DFT results

Crystal; Symmetry; System; Method; Remark; Result
Rh(111) (clean surface); -; "Cl atom (in Cl4Nb; bonded to Nb, and to Rh of the surface; one of 3 alike) of reacted NbCl5 (split into Cl4Nb (on Rh) and Cl (on Rh)), coverage 1.01 per nm²"; r2SCAN ΔSCF on r2SCAN+rVV10 geometries; "not checked against measurements; other products may be lower"; "core-level Cl 2p3/2 binding-energy shift (relative to Cl bonded to Nb in gaseous NbCl5, the mean over its unlike such atoms, after adding the adsorbate-free surface's work function) -2.22 eV; initial-state part of the Cl 2p3/2 shift (relative to Cl bonded to Nb in gaseous NbCl5, the mean over its unlike such atoms, after adding the adsorbate-free surface's work function) 0.17 eV; final-state (screening) part of the Cl 2p3/2 shift (relative to Cl bonded to Nb in gaseous NbCl5, the mean over its unlike such atoms, after adding the adsorbate-free surface's work function) -2.39 eV"
clean β-Si3N4(0001) slab; -; "Si atom (in SiH3; bonded to 3 H, and to N of the surface) of reacted SiH4 (split into SiH3 (on N and Si) and H (on Si)), coverage 0.67 per nm²"; HSE06 ΔSCF on r2SCAN+rVV10 geometries; "not checked against measurements; the surface is metastable, as it has a lower form; other products may be lower"; core-level Si 2p3/2 binding-energy shift (relative to Si bonded to 4 H in gaseous SiH4) 0.51 eV
amorphous SiO2 with 4.1 OH per nm²; -; etch step (*O)3Si(OH) + HF(g) + MeOH(g) → (*O)3SiF + CH3OH(g) + H2O(g) (HF replacing OH, with MeOH as the proton's relay), at a site where one Si atom starts bonded to O at 1.59, O at 1.61, O at 1.64, O at 1.65 Å, 1.45 nm² cell; ωB97M-V//r2SCAN+rVV10; "r2SCAN+rVV10 missed its lab check on barriers; one patch of a glass that a learned potential made; one site of one small amorphous model; the surface is metastable, as it has a lower form"; "activation barrier (from the adsorbed state) 0.91 eV; transition-state energy (relative to the separated reactants) -0.42 eV; reverse barrier (from the adsorbed products) 0.50 eV"
diamond cubic silicon; -; F_{i}–Ga_{Si}, charge 0, atom: Ga with 1 F at 1.99 Å and 3 Si at 2.35 to 2.36 Å, part of the defect; HSE06 ΔSCF on r2SCAN geometries; "such values missed their lab check, which had only other elements; one k-point can split like atoms by about 0.3 eV"; core-level Ga 2p binding-energy shift (relative to Ga on Si's site at charge -1) 1.06 eV
N + Ni system (two neutral atoms in free space); -; lowest electronic state found; scalar-relativistic r2SCAN; -; "energy of the next electron configuration found above the lowest (0.5 Å apart) 0.93 eV; energy of the next electron configuration found above the lowest (1 Å apart) 0.95 eV; energy of the next electron configuration found above the lowest (1.1 Å apart) 0.79 eV; energy of the next electron configuration found above the lowest (1.2 Å apart) 0.64 eV; energy of the next electron configuration found above the lowest (1.3 Å apart) 0.52 eV; energy of the next electron configuration found above the lowest (1.4 Å apart) 0.43 eV"
an isolated pair of neutral Ti and Kr atoms; -; lowest electronic state found, relative to the separate atoms; scalar-relativistic r2SCAN; "not checked against measurements; r2SCAN's free Ti atom has a configuration that isn't the lowest in CCSD(T)"; "interaction energy (2.6 Å apart) 0.225 eV; interaction energy (2.8 Å apart) 0.080 eV; interaction energy (3 Å apart) 0.018 eV"
Mo(NH)F5* → MoNF5* + H* on the Mo/N-terminated β-Mo2N(001) surface; -; -; RPBE//rev-vdW-DF2; this method puts whole depositions too far uphill; reaction energy (each species adsorbed separately) -0.09 eV
the reaction Ti(N(CH3)2)2* → Ti(N(CH3)2)* + N(CH3)2* on Al-terminated Al3Ti(110); -; -; rev-vdW-DF2; "this method puts whole depositions too far uphill; the program warned about an electronic state"; reaction energy (each species adsorbed separately) 0.59 eV
elementary step MoF2* + * → MoF* + F* on Mo(321); -; -; optB88-vdW//rev-vdW-DF2; the same calculation in rev-vdW-DF2 missed its lab check; activation barrier from the adsorbed reactant 0.03 eV
In-Ga-Zn oxide (amorphous, 2:1:1 metal atomic ratio); -; "O atom (bonded to 2 In and 1 Ga; 2.61 Å from the defect) at an O vacancy (charge +2; the missing O was bonded to 2 In and 2 Zn; nearest metals Zn at 1.8 Å, Zn at 2.1 Å, In at 2.3 Å, In at 2.7 Å and Ga at 3.3 Å)"; HSE06 on r2SCAN geometries; "such values missed their lab check; a learned potential made the glass; includes a lasting rearrangement of the glass"; quadrupole coupling C_Q of ¹⁷O 6.02 MHz
monoclinic hafnium dioxide; P21/c, No. 14; Se_{O} center, on the O site with 4 Hf neighbours at a mean 2.20 Å, net spin 1 μB at charge +5 and 0 μB at charge +4; DFT (r2SCAN); "it has rearranged away from the named sites; one charge is never the lowest (negative U); an unsure charge correction; one charge would lose its carrier to a band; such values missed their lab check"; "effective phonon energy (charge +5, along the +5/+4 configuration coordinate) 24 meV; relaxation energy (charge +4, from the geometry of charge +5) 0.78 eV; Huang Rhys factor (charge +4, from the geometry of charge +5) 21; effective phonon energy (charge +4, along the +5/+4 configuration coordinate) 28 meV; emission width at 0 K (electron capture at charge +5) 0.47 eV"
amorphous Al2O3 with 7.2 OH per nm²; -; inhibitor layer of bis(dimethylamino)dimethylsilane (bound by SiMe2(NMe2)2 + H* → SiC4H12N* + C2H7N), 1.11 nm² cell; ωB97M-V//r2SCAN+rVV10; "r2SCAN+rVV10 missed its lab check on layers' densities and losses; one patch of a glass that a learned potential made; the full layer is bonded otherwise than a lone molecule; the slab has a lower form"; saturation coverage (until sites run out or further molecules gain over 0.6 eV less than the first) 1.8 molecules per nm²
amorphous In-Zn-O with In:Zn = 2:1; -; "O atom (neighbours In at 2.07 Å (which has 5 O), In at 2.12 Å (6 O), In at 2.14 Å (5 O), In at 2.45 Å (5 O); 2.38 Å from the defect) at an O vacancy holding one H (charge +1; as H on metal; the missing O was bonded to 3 In and 1 Zn; nearest metals Zn at 1.8 Å, In at 2.1 Å, In at 2.3 Å, In at 2.6 Å and In at 3.4 Å)"; HSE06 on r2SCAN geometries; "such values missed their lab check; a learned potential made the glass; the sign means little, as η is near 1"; "quadrupole coupling C_Q of ¹⁷O -2.53 MHz; field-gradient asymmetry η 0.98"
tetragonal TlCu2Se2 (thallium copper selenide); I4/mmm, No. 139; r2SCAN structure; DFT (PBEsol); -; "ballistic conductance per area (across the (001) plane) 0.176 ×10¹⁵ S/m²; ballistic conductance per area (across the (100) plane) 0.394 ×10¹⁵ S/m²; ballistic conductance per area (across the (110) plane) 0.400 ×10¹⁵ S/m²; ballistic conductance per area (across the (101) plane) 0.384 ×10¹⁵ S/m²; ballistic conductance per area (across the (111) plane) 0.395 ×10¹⁵ S/m²"
amorphous InGaZnO4 (quenching rate = 3 K/ps) with one O atom replaced by F; -; at an O site originally bonded to Ga at 1.87 Å, Zn at 2.06 Å, In at 2.12 Å; HISS; "a learned potential made the glass; not checked against measurements; one site in one model; includes a lasting rearrangement of the glass"; "reaction energy of filling the O vacancy (negative if favourable) (from ½F2, charge 0 when empty and +1 when filled, Fermi level at the conduction band minimum) -4.63 eV; reaction energy of filling the O vacancy (negative if favourable) (from ½F2, charge +2 when empty and +1 when filled, Fermi level at the conduction band minimum) -5.46 eV"
bare W(110); -; "reaction MoCl5 → MoCl4* + Cl* at a full inhibitor layer of HCOOH (bound by HCOOH → CHO2* + ½ H2; 7.4 per nm²), 1.48 nm² cell"; rev-vdW-DF2//r2SCAN+rVV10; "not checked against measurements; the inhibitors move aside, over an unknown barrier"; reaction energy (from the separated reactants to the adsorbed products) -1.07 eV
hydroxylated monoclinic ZrO2 (-111) facet with 4.5 μ-OH groups per nm²; -; "O atom (bonded to Ru, and to Zr of the surface; one of 2 alike) of intact adsorbed RuO4, coverage 0.75 per nm²"; r2SCAN ΔSCF on r2SCAN+rVV10 geometries; "not checked against measurements; a bond of the surface opens; less sure, as electrons probably drifted into a level that the hole pulls down"; "core-level O 1s binding-energy shift (relative to O bonded to Ru in gaseous RuO4) -4.01 eV; final-state (screening) part of the O 1s shift (relative to O bonded to Ru in gaseous RuO4) -2.17 eV"
(Mg, Hf) co-doped layered hexagonal AlN with 16.7% Mg and 16.7% Hf on the cation sites, layers held flat; -; stress-free, one quasi-random Al32Mg8Hf8N48 cell; DFT (PBEsol); the same calculation in HSE06 missed its lab check; calculated band gap (counting any defect levels) 1.20 eV
diamond (carbon); -; Hf_{C} center, net spin 1 μB at charge +1 and 0 μB at charge 0; hybrid DFT (HSE06); such barriers missed their lab check, and real ones can be far lower; Marcus capture barrier (hole capture at charge 0) 0.03 eV
Ru(0001) with a quarter monolayer of atomic oxygen adsorbed at hcp hollows in a (2×2) arrangement; -; "Cl atom (in Cl2Si; bonded to Si) of reacted SiHCl3 (split into Cl2Si (on O and Ru), H (on Ru) and Cl (on Ru)), coverage 0.99 per nm²"; r2SCAN on r2SCAN+rVV10 geometries; other products may be lower; "Bader charge of Cl (ground state) -0.73 e; Bader charge of Cl (with the core hole, counting its charge) -0.04 e; adsorbate's gain of Bader electrons with the core hole (which overstates the charge transfer) 0.71"
ZrF4 (β polymorph), (-111) surface; -; reaction ZrBr2* + F* + SiBr4(g) → ZrBr3* + SiFBr3(g) at a top Zr atom (originally bonded to 6 F), 1.80 nm² cell; HSE06-D3(BJ)//r2SCAN+rVV10; "not checked against measurements; a state may be metastable"; reaction energy of the ligand's uptake -0.10 eV
intermediate 2 of the Si(NH2)2F-NHSiH3 + HF reaction (Si–N cleavage, aqueous, silicon nitride cluster model); -; "1 further explicit water, etchant at 1 mol/L, associative path; at this point: adduct"; B3LYP-D4/C-PCM; -; Si-N distance (bond to the leaving group) 2.058 Å
loss of Cl⁻ from gaseous NiCl2(NH3)⁻ to give NiCl(NH3); -; -; ωB97M-V//ωB97X-D3(BJ); not checked against measurements; dissociation energy at 0 K 1.58 eV
M-phase (P21/c) Hf0.5Zr0.5O2 (001) film with 6 layers of metal ions and vacuum on both sides; -; Hf and Zr in alternate planes, with 1 HF taken up on each face per 27 Å² cell; LDA on r2SCAN+rVV10 geometries; not checked against measurements; "surface energy (mean of both faces, relative to the crystal and free HF at 0 K) 0.16 J/m²; energy relative to the bulk monoclinic (P21/c) phase and free HF at 0 K 43.8 meV per cation; energy of the crystal that it was cut from relative to the bulk monoclinic (P21/c) phase 0.3 meV per cation; energy change from the bare film (per HF taken up, negative if favorable) -2.903 eV"
metal-ferroelectric-metal stack of (111)-oriented Pca2_1 Hf0.5Zr0.5O2 and Pd(111) electrodes at zero bias; -; 6 cation planes thick, ordered alloy, fcc Pd strained to fit the film, abrupt single-domain model, polarization counted from cubic fluorite; RPBE on r2SCAN+rVV10 geometries; the same calculation in HSE06 missed its lab check; "electron barrier (interface that the polarization points away from) 2.13 eV; electron barrier (interface that the polarization points toward) 1.97 eV; hole barrier (interface that the polarization points away from) 2.00 eV; hole barrier (interface that the polarization points toward) 2.16 eV"
amorphous Ga2O3; -; "O atom (bonded to 3 Ga; 3.17 Å from the defect) at an O vacancy holding two H (charge +2; as one H on metal and a hydroxyl; the missing O was bonded to 3 Ga; nearest metals Ga at 1.8 Å, Ga at 1.9 Å, Ga at 2.2 Å, Ga at 2.8 Å and Ga at 2.9 Å)"; DFT (r2SCAN); "such values missed their lab check; a learned potential made the glass; the sign means little, as η is near 1"; "quadrupole coupling C_Q of ¹⁷O 5.46 MHz; field-gradient asymmetry η 0.94"
Cu-decorated Σ9 [1-10] (221) symmetrical tilt GB in CsCl-type NiAl (Cu on Al sites); -; 4.06 solute atoms per nm²; r2SCAN + Landauer transport; "this method missed its lab check on pure metals' clean boundaries; a lower structure may exist; may not be converged"; "specific resistance added to the clean boundary's 0 fΩ m²; specific resistance 1.12 fΩ m²; mean electron reflection probability 54.3 %; Landauer conductance per area 0.4854 ×10¹⁵ S/m²"
amorphous In-Zn-O with In:Zn = 1:3; -; "O atom (bonded to 4 Zn; 3.64 Å from the defect) at interstitial H (charge -1; as a hydroxyl; nearest metals Zn at 2.2 Å, Zn at 2.4 Å, Zn at 2.4 Å, In at 2.6 Å and Zn at 2.7 Å)"; LAK on r2SCAN geometries; "such values missed their lab check; a learned potential made the glass; it may ionize in a larger cell; metals trap two of the electrons, and in HSE06 such forms are almost never as stable as charge +1; includes a lasting rearrangement of the glass"; quadrupole coupling C_Q of ¹⁷O -1.68 MHz
IrF5/Ir(211) adsorption system; -; -; r2SCAN+rVV10//rev-vdW-DF2; the same calculation in rev-vdW-DF2 missed its lab check; "adsorption energy (negative if bound) -5.21 eV; formation energy (against Ir(s), HF(g) and H2(g)) 1.12 eV"
amorphous Ga-Zn-O with Ga:Zn = 5:1; -; O atom (bonded to 3 Ga at 1.85 to 1.89 Å), defect-free, quenched sample 1; r2SCAN with semicore states; "such values missed their lab check; a learned potential made the glass"; quadrupole coupling C_Q of ¹⁷O 5.43 MHz
an O vacancy with added F near the interface of Al2O3 on Al0.25Ga0.75N(0001); -; 0.8 Å into the amorphous Al2O3 from interface 1, the Ga face, (0001), of Al0.25Ga0.75N against Al2O3; DFT (r2SCAN); "one site in one model; shallow levels aren't counted"; stable charge across the gap of Al0.25Ga0.75N 1 e
polar orthorhombic (Pca21) HfO2 with Sc on 3.12% of the cation sites and H on 1.56% of the anion sites; -; stress-free, one quasi-random Hf31ScO63H cell, single domain, axis 1 the long one and 3 along the polarization as counted from fluorite; DFT (LDA); not checked against measurements; "elastic constant C44 94 GPa; elastic constant C55 100 GPa; elastic constant C66 140 GPa"